Calculated properties

We ran r2SCAN+rVV10 on the reaction OH* + tBuOH → OtBu* + H2O (surface group's replacement) on anatase TiO$_{2}$(001) with a terminal hydroxyl coverage of 4.7 OH/nm² (lateral cell area of 1.28 nm²) and found that its R(H-O) in the transition-state geometry, new bond is 1.25 angstrom, its R(Ti-O) in the transition-state geometry, new bond is 1.93 angstrom, its R(O-H) in the transition-state geometry, bond broken is 1.16 angstrom, its R(Ti-O) in the transition-state geometry, bond broken is 2.48 angstrom and its lower bound on the magnitude of the imaginary frequency at the transition state is 686 1/cm.